DFT results

| formula | symmetry | theory | result |
|---|---|---|---|
| trigonal Ba1 Mg2 N2 | P-3m1 | DFT-r2SCAN | minimum magnesium–nitrogen bond distance d_min 2.20 Å; minimum barium–nitrogen bond distance d_min 2.90 Å |
| tetragonal Cu1 Mn4 Ti5 | P4/mmm | DFT-r2SCAN | minimum titanium–manganese bond distance d_min 2.53 Å; minimum titanium–copper bond distance d_min 2.67 Å |
| Gd2Re2Si2B | C2/m | DFT-r2SCAN | minimum rhenium–boron bond distance d_min 2.04 Å; minimum rhenium–silicon bond distance d_min 2.47 Å; minimum gadolinium–boron bond distance d_min 2.70 Å |
| monoclinic Pu2 Rb2 Se6 V1 | C2/m | r2SCAN+rVV10 | minimum vanadium–selenium bond distance d_min 2.65 Å; minimum plutonium–selenium bond distance d_min 2.83 Å; minimum rubidium–selenium bond distance d_min 3.39 Å |
| monoclinic Br4 In1 K1 Tl2 | P2/m | r2SCAN+rVV10 | minimum potassium–bromine bond distance d_min 3.25 Å; minimum indium–bromine bond distance d_min 3.28 Å; minimum thallium–bromine bond distance d_min 3.30 Å |
| monoclinic Cl3 O1 Sc2 | C2/m | r2SCAN+rVV10 | minimum scandium–oxygen bond distance d_min 2.05 Å; minimum scandium–chlorine bond distance d_min 2.59 Å |
| hexagonal Ba3 Ir1 Na1 O9 Ru1 | P6_3mc | DFT-r2SCAN | minimum ruthenium–oxygen bond distance d_min 1.85 Å; minimum iridium–oxygen bond distance d_min 1.87 Å; minimum sodium–oxygen bond distance d_min 2.22 Å; minimum barium–oxygen bond distance d_min 2.93 Å |
| triclinic Cu1 O14 Po2 S2 Yb2 | P-1 | r2SCAN+U | minimum sulfur–oxygen bond distance d_min 1.47 Å; minimum copper–oxygen bond distance d_min 1.95 Å; minimum polonium–oxygen bond distance d_min 1.99 Å; minimum ytterbium–oxygen bond distance d_min 2.19 Å |
| monoclinic Fe1 Pd2 Te6 | C2/m | r2SCAN+rVV10 | minimum iron–tellurium bond distance d_min 2.65 Å; minimum palladium–tellurium bond distance d_min 2.70 Å |
| monoclinic Ca1 Sc1 Y1 | C2/m | DFT-r2SCAN | smallest scandium–scandium separation d_min 3.11 Å; minimum yttrium–scandium bond distance d_min 3.40 Å; minimum calcium–scandium bond distance d_min 3.46 Å |
| monoclinic Sc4 Y3 | C2/m | DFT-r2SCAN | smallest scandium–scandium separation d_min 3.26 Å; minimum yttrium–scandium bond distance d_min 3.36 Å |
| orthorhombic Ca1 H3 K1 | Pnma | DFT-r2SCAN | minimum calcium–hydrogen bond distance d_min 2.25 Å; minimum potassium–hydrogen bond distance d_min 2.82 Å |
| monoclinic Cl5 Li1 Np1 Tl1 | C2/c | r2SCAN+rVV10 | minimum lithium–chlorine bond distance d_min 2.34 Å; minimum neptunium–chlorine bond distance d_min 2.73 Å; minimum thallium–chlorine bond distance d_min 3.13 Å |
| orthorhombic Ir3 Si2 Sr1 | Imma | DFT-r2SCAN | minimum iridium–silicon bond distance d_min 2.42 Å; minimum strontium–silicon bond distance d_min 3.18 Å |
| monoclinic Ba3 Ir2 Sn4 | C2/m | DFT-r2SCAN | minimum iridium–tin bond distance d_min 2.63 Å; minimum barium–iridium bond distance d_min 3.45 Å; minimum barium–tin bond distance d_min 3.56 Å |
| monoclinic Ga6 Mg1 Zn2 | C2/c | DFT-r2SCAN | smallest gallium–gallium separation d_min 2.48 Å; minimum zinc–gallium bond distance d_min 2.50 Å; minimum magnesium–gallium bond distance d_min 3.03 Å |
| Zr2CoAs2 | P63/mmc | DFT-r2SCAN | minimum cobalt–arsenic bond distance d_min 2.30 Å; minimum zirconium–arsenic bond distance d_min 2.73 Å |
| monoclinic B2 Li3 O6 Y1 | P2_1/c | DFT-r2SCAN | minimum boron–oxygen bond distance d_min 1.36 Å; minimum lithium–oxygen bond distance d_min 1.86 Å; minimum yttrium–oxygen bond distance d_min 2.28 Å |
| Sr3In2As4 | C2/m | r2SCAN+rVV10 | minimum indium–arsenic bond distance d_min 2.57 Å; minimum strontium–arsenic bond distance d_min 3.05 Å |
| orthorhombic Br3 Cl1 Cs2 Mg1 | Immm | r2SCAN+rVV10 | minimum magnesium–chlorine bond distance d_min 2.54 Å; minimum magnesium–bromine bond distance d_min 2.68 Å; minimum cesium–bromine bond distance d_min 3.58 Å |
| monoclinic MgCoCm2O6 | P2_1/c | r2SCAN+U | minimum cobalt–oxygen bond distance d_min 1.88 Å; minimum magnesium–oxygen bond distance d_min 2.04 Å; nearest-neighbour distance d(Cm–O) 2.34 Å |
| LuTiSi | P4/nmm | DFT-r2SCAN | minimum titanium–silicon bond distance d_min 2.70 Å; minimum lutetium–silicon bond distance d_min 2.90 Å |
| monoclinic copper(II) aluminate | Cm | r2SCAN+U | minimum aluminum–oxygen bond distance d_min 1.78 Å; minimum copper–oxygen bond distance d_min 1.84 Å |
| Y3InAl | Cmcm | DFT-r2SCAN | minimum yttrium–aluminum bond distance d_min 3.20 Å; minimum yttrium–indium bond distance d_min 3.21 Å |
| triclinic C4H10N8O6 | P-1 | r2SCAN+rVV10 | minimum hydrogen–oxygen bond distance d_min 0.98 Å; minimum hydrogen–nitrogen bond distance d_min 1.01 Å; minimum oxygen–nitrogen bond distance d_min 1.24 Å; minimum carbon–oxygen bond distance d_min 1.25 Å; minimum carbon–nitrogen bond distance d_min 1.32 Å |
| CdBeSe2 | Pmn21 | DFT-r2SCAN | minimum beryllium–selenium bond distance d_min 2.22 Å; minimum cadmium–selenium bond distance d_min 2.62 Å |
| monoclinic F1 Mn4 O7 | C2 | r2SCAN+U | minimum manganese–oxygen bond distance d_min 1.83 Å; minimum manganese–fluorine bond distance d_min 1.93 Å |
| triclinic Ag2 In3 Mg4 | P-1 | DFT-r2SCAN | minimum magnesium–indium bond distance d_min 2.99 Å; minimum magnesium–silver bond distance d_min 3.01 Å |
| monoclinic Ce1 Na1 Rb1 S3 | P2_1/m | r2SCAN+rVV10 | minimum cerium–sulfur bond distance d_min 2.57 Å; minimum sodium–sulfur bond distance d_min 2.80 Å; minimum rubidium–sulfur bond distance d_min 3.19 Å |
| monoclinic Ag1 Au2 Ca8 | Cm | DFT-r2SCAN | minimum calcium–gold bond distance d_min 3.00 Å; minimum calcium–silver bond distance d_min 3.18 Å |
| hexagonal In1 Pd2 Ti1 | P6_3/mmc | DFT-r2SCAN | minimum palladium–titanium bond distance d_min 2.63 Å; minimum palladium–indium bond distance d_min 2.77 Å |
| half-Heusler YNiSb | - | DFT-r2SCAN | minimum nickel–antimony bond distance d_min 2.74 Å; minimum yttrium–nickel bond distance d_min 2.74 Å |